Simulation summary

When a Zn atom (neighbours O at 1.97, 2.00 and 2.04 Å; H at 1.63 Å; nearest metal Zn at 2.67 Å; 1.63 Å from the defect) at an O vacancy holding two H (charge +2; as one H on metal and a hydroxyl; the missing O was bonded to 2 In and 2 Zn; nearest metals Zn at 1.9 Å, Zn at 2.0 Å, In at 2.3 Å, In at 2.7 Å and Ga at 3.5 Å) in amorphous InGaZnO4 of low density (5.24 g/cm³) is calculated with r2SCAN meta-GGA (remark: such values missed their lab check; a learned potential made the glass; the sign means little, as η is near 1), the quadrupole coupling C_Q of ⁶⁷Zn is -14.4 MHz and the field-gradient asymmetry η is 0.96.